Computed values

RhF₆ + N₂H₄ → Rh(NH₂NH)F₅ + HF (gas-phase protonolysis) | ωB97M-V//ωB97X-D3(BJ) (remark: this method missed its lab check on activation energies) | quartet-path enthalpy barrier at 298 K measured from the separated reactants -196.3 kJ mol⁻¹
gas-phase reaction FeCp2 + NH3 → FeCp(NH2) + CpH | PBE0-D3(BJ) (remark: not checked against measurements; the products need a change of spin; the barrier from the reactants' complex may be much higher) | ΔH^‡ at 298 K for one step, referenced to isolated reactants 210.6 kJ mol⁻¹ | ΔS‡ (298 K, 1 bar), one step, relative to separated reactants -114 J/(mol K)
gas-phase protolysis Ni(CH2CHCH2)Cp + CH3OH → Ni(CH3O)Cp + CH3CHCH2 | PBE0-D3(BJ)//ωB97X-D3(BJ) (remark: the same calculation in ωB97M-V missed its lab check on activation energies; spin-contaminated) | 298 K activation enthalpy for the singlet channel measured from the separated-reactant asymptote 56.5 kJ mol⁻¹
gas-phase reaction SiH3Cl + H2O → SiH3(OH) + HCl | ωB97M(2)//PBE0-D3(BJ) (remark: not checked against measurements; the barrier from the reactants' complex may be much higher) | ΔH^‡ at 298 K for one step, referenced to isolated reactants 86.1 kJ mol⁻¹
gas-phase reaction MoMe6 + NH3 → MoMe5(NH2) + CH4 | r2SCAN-D4//PBE0-D3(BJ) (remark: not checked against measurements; the barrier from the reactants' complex may be much higher) | ΔH^‡ at 298 K for one step, referenced to isolated reactants 67.4 kJ mol⁻¹
the gas-phase abstraction SnCl2 + SiH3 → SnCl + SiH3Cl | ωB97M-V//ωB97X-D3(BJ) (remark: this method missed its lab check on activation energies) | ΔH‡ (298 K, doublet path, vs. separated reactants) -37.7 kJ mol⁻¹
gas-phase reaction SiCl3N(C(CH3)(NCH(CH3)2))(CH(CH3)2) → CH3CH(CH3)NC(CH3)NC(CH3)CH3 + SiHCl3 | optB88-vdW//PBE0-D3(BJ) (remark: the same calculation in ωB97M-V missed its lab check on main-group barriers) | ΔH‡_298 (single step) 184.9 kJ mol⁻¹
gas-phase abstraction Si(CH3)3(N(CH3)2) + H → Si(CH3)3(N(CH2)(CH3)) + H2 | ωB97M-V//ωB97X-D3(BJ) (remark: this method missed its lab check on activation energies) | ΔH‡ (298 K, doublet path, vs. separated reactants) 9.7 kJ mol⁻¹
gas-phase reaction Pt(MeCp)(CH3)3 → Pt(CH3)2 + cyclo[C(CH3)CHCH(CH3)CHCH] | ωB97M-V//PBE0-D3(BJ) (remark: this method missed its lab check on main-group barriers) | ΔH‡_298 (single step) 198.0 kJ mol⁻¹
the gas-phase reaction AlMe2(OiPr) + NH3 → AlMe(NH2)(OiPr) + CH4 | ωB97M(2)//PBE0-D3(BJ) (remark: not checked against measurements; the barrier from the reactants' complex may be much higher) | ΔH^‡ at 298 K for one step, referenced to isolated reactants 32.1 kJ mol⁻¹
gas-phase reaction W(NtBu)2(NMe2)2 + SiH4 → W(NtBu)2H(NMe2) + SiH3(NMe2) | ωB97M(2)//PBE0-D3(BJ) (remark: not checked against measurements; a lower saddle may have been missed) | ΔH^‡ at 298 K for one step, referenced to isolated reactants 44.9 kJ mol⁻¹
gas-phase formation of Ti(SiH₃)(CH₃)Cl₂ and SiH₃Cl from Ti(CH₃)Cl₃ and Si₂H₆ by silylation | ωB97M-V//ωB97X-D3(BJ) (remark: not checked against measurements) | 298 K activation enthalpy for the singlet channel measured from the separated-reactant asymptote 167.4 kJ mol⁻¹
gas-phase reaction AlH2(iPr-amd) → AlH2(CH3) + CH3CH(CH3)NCNCH(CH3)CH3, iPr-amd: N,N'-diisopropylacetamidinate | optB88-vdW//PBE0-D3(BJ) (remark: the same calculation in ωB97M-V missed its lab check on main-group barriers; the saddle lies below the separated products; a bond opens before this saddle, over an unknown barrier) | ΔH‡_298 (single step) 222.1 kJ mol⁻¹
gas-phase reaction SeH(NEt2) → Se + HNEt2 | ωB97M-V//PBE0-D3(BJ) (remark: not checked against measurements; the products need a change of spin) | ΔH^‡(298 K), single step 139.1 kJ mol⁻¹ | ΔG^‡ for one step at 298 K, 1 bar 139 kJ mol⁻¹ | ΔG^‡ for one step at 500 K, 1 bar 139 kJ mol⁻¹ | ΔG^‡ for one step at 700 K, 1 bar 139 kJ mol⁻¹
bimolecular gas-phase exchange TiBr₄ + SiCl₄ → TiBr₃Cl + SiBrCl₃ | PBE0-D3(BJ)//ωB97X-D3(BJ) (remark: not checked against measurements) | 298 K activation enthalpy for the singlet channel measured from the separated-reactant asymptote 113.6 kJ mol⁻¹
the gas-phase oxidative addition Rh(acac) + CH3OH → RhH(CH3O)(acac), acac: acetylacetonate | ωB97M-V//ωB97X-D3(BJ) (remark: this method missed its lab check on activation energies; a ground state's spin is unsure) | enthalpy barrier at 298 K with respect to the free reactants on the triplet potential energy surface 54.9 kJ mol⁻¹
the gas-phase abstraction CoCl2 + H → CoCl + HCl | r2SCAN-D4//ωB97X-D3(BJ) (remark: the same calculation in ωB97M-V missed its lab check on activation energies; the saddle lies below the separated products) | enthalpy barrier at 298 K with respect to the free reactants on the triplet potential energy surface -141.0 kJ mol⁻¹
the gas-phase reaction InI3 + H2S → InI2(SH) + HI | PBE0-D3(BJ) (remark: not checked against measurements; the saddle lies below the separated products; the barrier from the reactants' complex may be much higher) | ΔH^‡ at 298 K for one step, referenced to isolated reactants 23.7 kJ mol⁻¹ | ΔS‡ (298 K, 1 bar), one step, relative to separated reactants -140 J/(mol K)
gas-phase reaction Al(C2H5)I2 → AlHI2 + C2H4 | rev-vdW-DF2//PBE0-D3(BJ) (remark: the same calculation in ωB97M-V missed its lab check on main-group barriers) | ΔH‡_298 (single step) 129.6 kJ mol⁻¹
addition channel of the gas-phase MoOF₄ + SiH₄ reaction leading to MoH(SiH₃O)F₄ | PBE0-D3(BJ)//ωB97X-D3(BJ) (remark: not checked against measurements) | 298 K activation enthalpy for the singlet channel measured from the separated-reactant asymptote 129.1 kJ mol⁻¹
the gas-phase abstraction Ru(CH2CHCHCH2)(PhEt) + OH → Ru(cyclo[C(CHCH3)CHCHCHCHCH])(CH2CHCHCH2) + H2O, PhEt: ethylbenzene | PBE0-D3(BJ)//ωB97X-D3(BJ) (remark: the same calculation in ωB97M-V missed its lab check on activation energies) | ΔH‡ (298 K, doublet path, vs. separated reactants) -66.8 kJ mol⁻¹
gas-phase reaction Ru(chd)(CO)2 + cyclo[NHSiH2NHSiH2] → RuH(cyclo[NSiH2NHSiH2])(chd)(CO)2, second reactant: a molecular model of a silazane ring of two Si; surface modeled: silicon nitride; chd: 1,3-cyclohexadiene | ωB97M-V//ωB97X-D3(BJ) (remark: not checked against measurements; a structure keeps a stray imaginary mode) | 298 K activation enthalpy for the singlet channel measured from the separated-reactant asymptote 62.5 kJ mol⁻¹
gas-phase reaction CH3C(CH2)OH → CH3CCH + H2O | r2SCAN+rVV10//PBE0-D3(BJ) (remark: the same calculation in ωB97M-V missed its lab check on main-group barriers) | ΔH‡_298 (single step) 321.8 kJ mol⁻¹
the gas-phase reaction HfCpCl3 + SiCl(OSiH3)3 → HfCl4 + Si(OSiH3)3(cyclo[CHCHCHCHCH]), second reactant: a molecular model of a chloride; surface modeled: silica | PBE0-D3(BJ)//ωB97X-D3(BJ) (remark: not checked against measurements) | 298 K activation enthalpy for the singlet channel measured from the separated-reactant asymptote 190.3 kJ mol⁻¹